When NaFeRh2O8 (sodium iron rhodium oxide) (space group P2/c, No. 13) is calculated with r2SCAN+U (remark: the magnetic order is undecided), the net magnetization is 0.00 μB/atom.
When LiMnP (LiMnP type, P4/nmm) is measured, the density is 3.05 g/cm³ (measured density). When LiMnP (lithium manganese phosphide) (space group Pnma, No. 62) is calculated with r2SCAN meta-GGA, the crystallographic density Dx is 3.37 g cm⁻³, the E_hull (compound itself excluded from the hull) is 14 meV per atom and the atomisation energy per atom is 3.48 eV/atom.